| Compound | Symmetry | System | Method | Surface energy [J/m2] |
|---|---|---|---|---|
| monoclinic Fe8Co2Si | C2/m | (11-2) slab | DFT-r2SCAN | 2.7 |
| AlB2-type MgB2 | P6/mmm | (10-12) slab | DFT-PBEsol | 2.1 |
| CaFeF5 | P21/c | (011) surface | DFT-r2SCAN | 0.5 |
| TaMo2B2 | P4/mbm | (301) surface | DFT-r2SCAN | 3.0 |
| monoclinic VS3 | P2_1/m | (001) slab | r²SCAN+rVV10 | 0.2 |
| Sr2PbO4 | Pbam | (111) surface | DFT-r2SCAN | 0.8 |
| rhombohedral Fe5Co2 | R-3m | (10-17) slab | r²SCAN+rVV10 | 3.0 |
| trigonal BaMgO2 | P3_121 | (11-22) slab | DFT-r2SCAN | 1.1 |